orthorhombic BaMnO2Se in Cmcm, No. 63 | r2SCAN | shear modulus G: 26.5 GPa | Young's modulus: 68.1 GPa | negative ratio of transverse to axial strain: 0.29 | ρ_calc: 4.87 g/cm³ | bulk modulus of elasticity: 43.8 GPa | universal anisotropy index A^U: 2.4
tetragonal CCo2GaRu in P4/mmm, No. 123 | r2SCAN | elastic modulus c11: 398 GPa | elastic modulus c12: 151 GPa | elastic modulus c13: 110 GPa | elastic modulus c33: 503 GPa | elastic modulus c44: 98.3 GPa | elastic modulus c66: 99.0 GPa